DFT results

Task: estimate the optB88-vdW//r2SCAN+rVV10 result for MoCl5 adsorbed on a full inhibitor layer of butylphosphonic acid (bound by BuPO3H2 → PC4H10O3* + ½ H2; 5.9 per nm²) on clean Mo(110) (1.54 nm² supercell) (remark: not checked against measurements; the adsorbed precursor is ionized, so this holds only at about one per cell).
Answer: energy of molecular adsorption, with negative values meaning bound -1.53 eV

Task: estimate the rev-vdW-DF2//r2SCAN+rVV10 result for H2 adsorbed on a full inhibitor layer of butylphosphonic acid (bound by BuPO3H2 + OH* → PC4H10O3* + H2O; 0.7 per nm²) on methylated a-SiO$_2$ representing SiOCH, with surface densities of 2.8 nm⁻² for Si-CH$_3$ and 1.4 nm⁻² for OH (1.45 nm² supercell) (remark: r2SCAN+rVV10 missed its lab check on layers' densities and losses; one patch of a glass that a learned potential made; the slab may have a lower form).
Answer: energy of molecular adsorption, with negative values meaning bound -0.09 eV

Q: What does optB88-vdW//r2SCAN+rVV10 give for (cyclopentadienyl)tris(dimethylamido)hafnium adsorbed on a full inhibitor layer of butylamine (bound by BuNH2 → C4H10N* + ½ H2; 6.1 per nm²) on clean W(110) (1.48 nm² supercell) (remark: not checked against measurements)?
A: The energy of molecular adsorption, with negative values meaning bound is -0.81 eV.

Task: estimate the rev-vdW-DF2//r2SCAN+rVV10 result for trichloro(cyclopentadienyl)hafnium adsorbed on a full inhibitor layer of acetylacetone (enol) (bound by Hacac → C5H7O2* + ½ H2; 2.5 per nm²), less one molecule per cell, on clean Ru(0001) (1.57 nm² supercell) (remark: not checked against measurements).
Answer: energy of molecular adsorption, with negative values meaning bound -1.08 eV

Q: What does optB88-vdW//r2SCAN+rVV10 give for WOCl4 adsorbed on NH$_2$/NH-terminated amorphous Si$_3$N$_4$ (4.3 NH$_2$/nm², 4.3 NH/nm²) (1.16 nm² supercell) (remark: not checked against measurements; includes a surface proton's move; one patch of a glass that a learned potential made; the slab has a lower form)?
A: The energy of molecular adsorption, with negative values meaning bound is -1.97 eV.

Q: What does r2SCAN+rVV10 give for MoCl5 adsorbed on a full inhibitor layer of hexanethiol (bound by HexSH → C6H13S* + ½ H2; 5.6 per nm²) on clean TiN(100) (1.78 nm² supercell) (remark: not checked against measurements; the adsorbed precursor is ionized, so this holds only at about one per cell)?
A: The energy of molecular adsorption, with negative values meaning bound is -0.84 eV.

Q: What does r2SCAN+rVV10 give for HfCl4 adsorbed on a full inhibitor layer of butylamine (bound by BuNH2 → C4H10N* + ½ H2; 6.1 per nm²) on clean Cu(111) (1.48 nm² supercell) (remark: not checked against measurements)?
A: The energy of molecular adsorption, with negative values meaning bound is -0.30 eV.

Task: estimate the HSE06-D3(BJ)//r2SCAN+rVV10 result for MoO2Cl2 adsorbed on a full inhibitor layer of phenol (bound by phenol + OH* → C6H5O* + H2O; 3.6 per nm²) on a-Al$_2$O$_3$ (7.2 OH/nm²) (1.11 nm² supercell) (remark: not checked against measurements; one patch of a glass that a learned potential made; the slab has a lower form).
Answer: energy of molecular adsorption, with negative values meaning bound -0.70 eV